- 4H-SiC (P6<sub>3</sub>mc, hexagonal), point defect Ni<sub>i</sub>, 4H stacking, 1 × 10²⁰ uncharged defects per cubic centimetre: PBEsol (partly with r2SCAN force constants) + T-matrix and Boltzmann transport (remark: the same calculation in r2SCAN missed its lab check; from a small supercell, whose images affect the defect strongly) mean phonon-defect scattering rate from the force-constant change alone (2 THz) 0.077 ns⁻¹, mean phonon-defect scattering rate from the force-constant change alone (3 THz) 0.42 ns⁻¹, mean phonon-defect scattering rate from the force-constant change alone (4 THz) 1.4 ns⁻¹, mean phonon-defect scattering rate from the force-constant change alone (6 THz) 9.4 ns⁻¹, mean phonon-defect scattering rate from the force-constant change alone (8 THz) 46 ns⁻¹, mean phonon-defect scattering rate from the force-constant change alone (12 THz) 49 ns⁻¹
- rhombohedral ZnInGaO<sub>4</sub> (R3m, rhombohedral), point defect Al<sub>Ga</sub>, ordered cell, neutral defect density 1e20 cm⁻³: PBEsol (partly with r2SCAN force constants) + T-matrix and Boltzmann transport (remark: the same calculation in r2SCAN missed its lab check; the real, disordered material conducts heat much less well) mean phonon-defect scattering rate from the force-constant change alone (0.5 THz) 0.00073 ns⁻¹, mean phonon-defect scattering rate from the force-constant change alone (1 THz) 0.011 ns⁻¹, mean phonon-defect scattering rate from the force-constant change alone (1.5 THz) 0.057 ns⁻¹, mean phonon-defect scattering rate from the force-constant change alone (2 THz) 0.25 ns⁻¹, mean phonon-defect scattering rate from the force-constant change alone (3 THz) 2.8 ns⁻¹, mean phonon-defect scattering rate from the force-constant change alone (4 THz) 1.8 ns⁻¹
- diamond cubic Si (Fd-3m), Pt on Si's site, neutral, 1e20 defects/cm³: r2SCAN + T-matrix and Boltzmann transport (remark: this method missed its lab check; rough, as its electronic state depends on the k-points; rough, as an atom is too loosely held to be harmonic) mean phonon-defect scattering rate from the force-constant change alone (1 THz) 1100 ns⁻¹, mean phonon-defect scattering rate from the force-constant change alone (1.5 THz) 110 ns⁻¹, mean phonon-defect scattering rate from the force-constant change alone (2 THz) 66 ns⁻¹, mean phonon-defect scattering rate from the force-constant change alone (3 THz) 50 ns⁻¹, mean phonon-defect scattering rate from the force-constant change alone (4 THz) 83 ns⁻¹, mean phonon-defect scattering rate from the force-constant change alone (6 THz) 95 ns⁻¹
- cubic diamond (C), point defect F<sub>C</sub>, net charge +2, 1 unpaired e⁻, 1E20 defects/cc, free-carrier scattering omitted: HSE06 (partly with r2SCAN force constants) + T-matrix and Boltzmann transport (remark: the same calculation in r2SCAN missed its lab check on dopants that give free carriers; leaves out scattering by the defect's spin or reorientation; from a small supercell, whose images affect the defect strongly) mean phonon-defect scattering rate from the force-constant change alone (4 THz) 0.78 ns⁻¹, mean phonon-defect scattering rate from the force-constant change alone (6 THz) 5.0 ns⁻¹, mean phonon-defect scattering rate from the force-constant change alone (8 THz) 29 ns⁻¹, mean phonon-defect scattering rate from the force-constant change alone (12 THz) 160 ns⁻¹, mean phonon-defect scattering rate from the force-constant change alone (16 THz) 150 ns⁻¹, mean phonon-defect scattering rate from the force-constant change alone (24 THz) 120 ns⁻¹
- monoclinic Ga<sub>2</sub>O<sub>3</sub>, point defect Mg<sub>Ga</sub>, octahedral Ga position, defect charge -1, N<sub>defect</sub> = 1 x 10^20 cm^-3, carrier scattering of phonons omitted: r2SCAN + T-matrix and Boltzmann transport (remark: this method missed its lab check on dopants that give free carriers; the defect's scattering is probably a little low; the longest shear waves are probably too slow) mean phonon-defect scattering rate from the force-constant change alone (1 THz) 0.027 ns⁻¹
- alpha-Al<sub>2</sub>O<sub>3</sub> (R-3c, rhombohedral), point defect Sr<sub>Al</sub>, 1E20 defects/cm3 of charge -1, Sr relaxes away from the ideal site, phonon scattering by carriers not included: r2SCAN + T-matrix and Boltzmann transport (remark: this method missed its lab check on dopants that give free carriers; the defect's scattering is probably a little low) mean phonon-defect scattering rate from the force-constant change alone (2 THz) 0.65 ns⁻¹, mean phonon-defect scattering rate from the force-constant change alone (3 THz) 3.4 ns⁻¹, mean phonon-defect scattering rate from the force-constant change alone (4 THz) 13 ns⁻¹, mean phonon-defect scattering rate from the force-constant change alone (6 THz) 140 ns⁻¹, mean phonon-defect scattering rate from the force-constant change alone (8 THz) 160 ns⁻¹, mean phonon-defect scattering rate from the force-constant change alone (12 THz) 220 ns⁻¹
- wurtzite AlN, point defect Mg<sub>Al</sub>, charge -1, defect conc. 1E20 cm-3, w/o free-carrier scattering: HSE06 (partly with r2SCAN force constants) + T-matrix and Boltzmann transport (remark: the same calculation in r2SCAN missed its lab check on dopants that give free carriers; the defect's scattering is probably a little low) mean phonon-defect scattering rate from the force-constant change alone (2 THz) 0.079 ns⁻¹, mean phonon-defect scattering rate from the force-constant change alone (3 THz) 0.42 ns⁻¹, mean phonon-defect scattering rate from the force-constant change alone (4 THz) 1.5 ns⁻¹, mean phonon-defect scattering rate from the force-constant change alone (6 THz) 20 ns⁻¹, mean phonon-defect scattering rate from the force-constant change alone (8 THz) 47 ns⁻¹, mean phonon-defect scattering rate from the force-constant change alone (12 THz) 34 ns⁻¹
- wurtzite ZnO, point defect As<sub>Zn</sub>, charge +3, defect conc. 1E20 cm-3, w/o free-carrier scattering: r2SCAN + T-matrix and Boltzmann transport (remark: this method missed its lab check on dopants that give free carriers; the defect's scattering is probably a little low; the longest shear waves are probably too slow) mean phonon-defect scattering rate from the force-constant change alone (0.5 THz) 0.054 ns⁻¹, mean phonon-defect scattering rate from the force-constant change alone (1 THz) 0.77 ns⁻¹
- zinc-blende BP, point defect Mg<sub>B</sub>, charge -1, defect conc. 1E20 cm-3, w/o free-carrier scattering: r2SCAN + T-matrix and Boltzmann transport (remark: this method missed its lab check on dopants that give free carriers) mean phonon-defect scattering rate from the force-constant change alone (1.5 THz) 0.14 ns⁻¹, mean phonon-defect scattering rate from the force-constant change alone (2 THz) 0.45 ns⁻¹, mean phonon-defect scattering rate from the force-constant change alone (3 THz) 2.7 ns⁻¹, mean phonon-defect scattering rate from the force-constant change alone (4 THz) 15 ns⁻¹, mean phonon-defect scattering rate from the force-constant change alone (6 THz) 130 ns⁻¹, mean phonon-defect scattering rate from the force-constant change alone (8 THz) 160 ns⁻¹
- cubic AlP, point defect Mo<sub>Al</sub>, q = +1, S = 2/2, without phonon–carrier scattering, n<sub>def</sub> = 1×10²⁰ cm⁻³: PBEsol (partly with r2SCAN force constants) + T-matrix and Boltzmann transport (remark: the same calculation in r2SCAN missed its lab check on dopants that give free carriers; the defect's scattering is probably a little low; leaves out scattering by the defect's spin or reorientation) mean phonon-defect scattering rate from the force-constant change alone (1 THz) 0.074 ns⁻¹, mean phonon-defect scattering rate from the force-constant change alone (1.5 THz) 0.44 ns⁻¹, mean phonon-defect scattering rate from the force-constant change alone (2 THz) 1.7 ns⁻¹, mean phonon-defect scattering rate from the force-constant change alone (3 THz) 18 ns⁻¹, mean phonon-defect scattering rate from the force-constant change alone (4 THz) 49 ns⁻¹, mean phonon-defect scattering rate from the force-constant change alone (6 THz) 47 ns⁻¹